Calculated properties

PBEsol gives the (0001) surface of corundum-type Ti2O3 (R-3c) (4.6 Å film) a vacuum work function of 3.33 eV. In experiments on Ti2O3 (R-3c), the work function is 3.9 eV (single crystal, (10-12) face, UHV cleaved).